DFT results

rev-vdW-DF2//r²SCAN+rVV10 gives the reaction [C4H9N]H* + Hf(NMe2)4 → [C4H9N]Hf(NMe2)3* + HNMe2 (Hf(NMe2)4 = tetrakis(dimethylamido)hafnium) at a full inhibitor layer of butylamine (bound by BuNH2 + OH* → C4H10N* + H2O; 4.2 per nm²) on amorphous HfO2 with 6.7 OH per nm² (1.19 nm² cell) (remark: not checked against measurements; one patch of a glass that a learned potential made) a transition-state energy relative to the separated reactants of 1.78 eV, a ΔE‡ (from the adsorbed state) of 2.43 eV, a ΔEr for forming the adsorbed products from the non-interacting reactants of 0.91 eV and a reaction energy between isolated reactants and isolated products of 0.57 eV.

PBEsol on HSE06 geometries predicts that the Ga_As defect in GaAs (charge +1, spin 3/2, about Td symmetry, nucleus: As with 4 Ga at 2.45 Å, 8.03 Å from the atom with the most spin, mean of 12 alike) (remark: the ground state is unsure) has a quadrupole coupling constant e²qQ/h of ⁷⁵As of 4.00 MHz and a net spin within the atom's Voronoi cell of 0.019 electrons.

rev-vdW-DF2 gives Mo in place of one Si atom 0.6 Å below the Si-terminated hexagonal MoSi2(10-11) surface a vertical position of Mo above the clean surface's outermost atoms of -0.32 Å, an off-site displacement of Mo of 0.26 Å, a d_min(Mo–Si) of 2.59 Å, a distance from the Mo atom to its nearest Mo neighbor of 2.63 Å, a Bader effective charge of Mo of 0.28 e and a maximum displacement of the host atoms of 0.10 Å.

CCSD(T)//ωB97X-D3(BJ) gives the gas-phase dissociative electron attachment e⁻ + AsMe2(NCO) → AsMe(NCO)⁻ + CH3 (remark: not checked against measurements) a thermochemical onset at 0 K of 1.30 eV.

B3LYP-D4/C-PCM gives the second transition state in the aqueous cleavage of the Si-O bond of Si(OH)-O at a bridgehead of the cage Si(OSiH2O)3SiH (a cluster model of SiO2) by water (3 further explicit waters, in pure water, associative path; at this point: Si-O breaks and 3 H transfers) a distance between the central Si and the leaving O of 1.832 Å and an imaginary frequency magnitude of 562 cm⁻¹.

r2SCAN gives an O atom (bonded to 2 In and 1 Zn; 2.17 Å from the defect) at an O vacancy (charge +2; the missing O was bonded to 3 In and 1 Ga; nearest metals In at 2.0 Å, Ga at 2.2 Å, In at 2.4 Å, In at 2.8 Å and Zn at 3.5 Å) in amorphous InGaZnO4 of low density (4.75 g/cm³) (remark: not checked against measurements; a learned potential made the glass; without the cell's charged background, about 0.2 eV higher per unit of positive charge; with the core hole its sign may differ) an initial-state O 1s core-level binding energy shift relative to the O average in the defect-free film of -0.27 eV and an O 1s binding energy shift in the initial-state approximation, relative to the same atom without the defect of 0.07 eV.

PBEsol + non-self-consistent spin-orbit coupling on rescaled r²SCAN geometries gives a substrate-free layer, 1.1 nm thick, parallel to the (100) plane of CoSi (space group P213, #198) (20 atomic layers, both faces Co/Si-terminated and cut 0.87 Å above the next Co/Si layer, 300 K, current along the more conductive in-plane <100> axis) (remark: not checked against measurements; functionals differ widely on its moments) a ballistic-limit G/W of 4.98 G₀/nm, a Sharvin conductance per unit area of 0.352 ×10¹⁵ S/m², a ballistic conductance per unit area normalised by its bulk value of 4.74 and a conductivity relative to bulk at the same constant relaxation time of 3.73.

PBE0-D3(BJ)//ωB97X-D3(BJ) predicts that the gas-phase dissociative ionization e⁻ + SiCpCl → SiCp + Cl⁺ + 2 e⁻ (remark: not checked against measurements) has a thermochemical onset at 0 K of 17.43 eV.

scalar-relativistic r²SCAN gives the isolated neutral Sr–Sr diatomic system (lowest electronic state found, classical scattering by the repulsive part of the potential, Sr striking Sr at rest, by laboratory energy) (remark: not checked against measurements) a nuclear contribution to the stopping cross section at 200 eV of 528 eV Å², a nuclear contribution to the stopping cross section at 600 eV of 940 eV Å², a nuclear contribution to the stopping cross section at 2000 eV of 1600 eV Å² and a nuclear contribution to the stopping cross section at 6000 eV of 2490 eV Å².

PBEsol gives randomly placed Al atoms on Ti sites in TiN (space group Fm-3m) (2.9 per 100 lattice sites, or 6% of the Ti sites) a density ρ of 5.43 g/cm3 and a relative volume difference from the pristine crystal with the same number of sites (uncertain by 0.5 percentage points or more) of -0.5 %.

r2SCAN gives rock salt GaN with Mg on 12.5% of the cation sites and Zr on 12.5% of the cation sites (stress-free, one quasi-random Ga36Mg6Zr6N48 cell) (remark: not checked against measurements) an a of 4.298 Å.

transition-state theory on optB88-vdW//r²SCAN+rVV10 predicts that the reaction MoO2Cl2 → MoO2Cl* + Cl* at a full inhibitor layer of butanethiol (bound by BuSH → C4H9* + S* + ½ H2; 2.7 per nm²) on clean W(110) surface (1.48 nm² cell, gas at 10 Pa) (remark: not checked against measurements; from a constrained structure, not a true saddle; the adsorbed precursor is ionized, so this holds only at about one per cell; the inhibitors move aside, over an unknown barrier; the top may be a constrained point on the way into the layer; with estimated vibrations) has a base-10 logarithm of the unimolecular rate constant from the adsorbed state in s⁻¹ at 400 °C of 4.8.

RPBE ΔSCF on r²SCAN+rVV10 geometries gives a Si atom (bonded to N and 3 C) of intact adsorbed SiMe3(NMe2) on clean Al(111) surface (coverage 0.91 per nm²) (remark: its lab check passed, but had no case like this; the hole is probably overscreened in this small cell) a Si 2p3/2 core-level binding energy (CLBE, Fermi-level reference, aligned to one measured peak) of 101.87 eV.

B2GP-PLYP-D3(BJ)//ωB97X-D3(BJ) gives the gas-phase dissociative electron attachment e⁻ + C2HCl3 → CCl2 + CHCl⁻ (parent molecule: trichloroethylene) (remark: not checked against measurements) a thermochemical onset at 0 K of 4.66 eV.

ωB97M-V//ωB97X-D3(BJ) predicts that the gas-phase dissociation SnH3(SiMe3)⁻ → SnH2(SiMe3)⁻ + H (remark: not checked against measurements; the ion is at best metastable) has an energy of dissociation at 0 K of 0.83 eV.

TASK gives N on O's site with added H near the interface of amorphous Al2O3 on bixbyite In2O3(001) (0.1 Å into the bixbyite In2O3 from interface 1) (remark: one site in one model; a metastable level in HSE06; the passivant doesn't stay bonded at the defect; includes a wider rearrangement of the stack; the same calculation in HSE06 missed its lab check) an ε(+4/+3) − E_VBM of bixbyite In2O3 of 0.44 eV, an ε(+3/+2) − E_VBM of bixbyite In2O3 of 0.61 eV and an ε(+2/+1) − E_VBM of bixbyite In2O3 of 0.58 eV.

rev-vdW-DF2//r²SCAN+rVV10 gives the reaction O-AlMe2* + N2H4 → O-AlMe(NHNH2)* + CH4 (co-reactant's ligand exchange; following O-H* + AlMe3 → O-AlMe2* + CH4; the grafted Al is bonded to one O and one OH of the surface) on α-cristobalite SiO2(101) with 4.9 Q3 silanols (single Si-OH) per nm² (1.63 nm² cell) (remark: r2SCAN+rVV10 missed its lab check on barriers) a transition-state energy relative to the adsorbed state of 0.80 eV, a transition-state energy relative to the separated reactants of -0.27 eV and an Ea,rev (from adsorbed products) of 0.45 eV.

harmonic transition-state theory on RPBE//rev-vdW-DF2 gives the step in which surface-bound Al(N(CH3)2)2 and ScCl3 react to leave Al(N(CH3)2)2Cl and ScCl2 bound to the (111) face of Al3Sc terminated by aluminum and scandium a log10 of the site-normalized forward rate constant in s⁻¹ at unit coverages, 200 °C of 0.3, a log10 of the site-normalized forward rate constant in s⁻¹ at unit coverages, 300 °C of 2.3, a log10 of the site-normalized forward rate constant in s⁻¹ at unit coverages, 400 °C of 3.8 and a log10 kb (s⁻¹ per site, unit coverages) at 300 °C of 11.6.

HSE06+D3(BJ) predicts that an Hf2=O• dangling bond near the a-HfO2/1L MoS2 interface (1.2 Å into the amorphous HfO2 from interface 1, Fermi level at the VBM of monolayer MoS2, against H2 molecules) (remark: one site in one model; not checked against measurements) has an E^f (q = +1), H-passivated site as reference of 2.49 eV, an E^f (q = 0), H-passivated site as reference of 3.01 eV and an E^f (q = -1), H-passivated site as reference of 3.07 eV.

transition-state theory on r²SCAN+rVV10 gives the reaction Ti-O + NH3 → Ti-NH2 + H-O of one molecule with one Ti-O bond in amorphous TiO2 (at one 1.92 Å bond picked as typical, with the attacked Ti bonded to 6 O, and the leaving O to 3 Ti at angles of 97° and 155° to the bond) (remark: not checked against measurements; a learned potential made the glass; other bonds change too; the search is unsure in glasses with a metal; the attacked bond doesn't fully break; no tunnelling or back reaction) a log10 of the reaction rate constant k in s⁻¹ at 400 °C, starting from the molecular precursor state beside the bond of 10.5, a log10 of the reaction rate per bond in s⁻¹ at 400 °C, in equilibrium with the gas at 1 bar of -11.1, a log10 of the reaction rate constant k in s⁻¹ at 900 °C, starting from the molecular precursor state beside the bond of 11.8 and a log10 of the reaction rate per bond in s⁻¹ at 900 °C, in equilibrium with the gas at 1 bar of -4.4.

LAK on r²SCAN geometries predicts that an In atom (bonded to 4 O at 2.02 to 2.09 Å) in amorphous In-Ga-Zn oxide (In:Ga:Zn = 4:1:1) (defect-free, quenched sample 4) (remark: such values missed their lab check, which had only other elements; a learned potential made the glass) has a QCC C_Q for In-115 of -147 MHz.

r2SCAN predicts that an N dangling bond (backed by three Ga) with added H near the interface of SiO2 on the polar faces of GaN (1.1 Å into the GaN from interface 2, the N face, (000-1), of GaN against SiO2) (remark: one site in one model; a lower structure may be missing; not checked against measurements) has a binding energy (positive if bound) relative to interstitial H 4.8 Å into the GaN (Fermi level at the VBM of GaN) of 2.17 eV, a binding energy (positive if bound) relative to interstitial H 4.8 Å into the GaN (Fermi level at mid-gap of GaN) of 3.35 eV and a binding energy (positive if bound) relative to interstitial H 4.8 Å into the GaN (Fermi level at the CBM of GaN) of 3.21 eV.

r²SCAN with HSE06 band edges gives the As_Te defect in alpha-TeO2 (space group P41212, #92) (remark: this method missed its lab check) a highest stable charge state of 1 e and a lower end of the stable charge-state range of -1 e.

detailed balance with unit sticking on optB88-vdW//rev-vdW-DF2 gives Cu(111) with adsorbed CH3Cl (remark: the same calculation in rev-vdW-DF2 missed its lab check on binding energies) a lg(k_des/s⁻¹) at T = 200 °C of 11.1, a lg(k_des/s⁻¹) at T = 300 °C of 11.6 and a lg(k_des/s⁻¹) at T = 400 °C of 11.9.